First-principles data

wurtzite InSb in P63mc, (0001) in-plane biaxial strain of -4.5% by B3PW91 (remark: doubtful: the run may have ended in a false, metastable or unconverged electronic or spin state) => calculated band gap 0.00 eV; vs expt.: unstrained InSb (zincblende, F-43m): band gap = 0.18 eV (298 K)
Zn2SSe in P3m1 by DFT-LDA => calculated band gap 1.28 eV